compound & symmetry & method & bulk elastic modulus [GPa] \\
\hline
Hf2TaB6 & P6/mmm & r²SCAN & 275 \\
Cu2HgGeTe3S & Cm & r²SCAN+rVV10 & 59 \\